Calculated properties

argutite (germania), Si–vacancy defect pair (Si(Ge)–V(Ge)), charge -3, spin 1/2, about C1 symmetry, nucleus: Ge with 6 O at 1.74 to 1.95 Å, 1.93 Å from the atom with the most spin by HSE (remark: the isotropic part lacks core polarization) => ⁷³Ge Fermi contact hyperfine interaction 9.23 MHz, b(⁷³Ge) (hyperfine tensor with A∥ = a + 2b) 0.27 MHz
zinc-blende Si0.5Ge0.5 in F-43m, Fe at the Si position, an ordered alloy, charge 0, spin 2, about C3v symmetry, nucleus: Ge with 3 Si at 2.39 to 2.40 Å and 1 Fe at 2.47 Å, 2.47 Å from the atom with the most spin by HSE (remark: the isotropic part lacks core polarization) => ⁷³Ge Fermi contact hyperfine interaction -0.49 MHz, b(⁷³Ge) (hyperfine tensor with A∥ = a + 2b) 1.34 MHz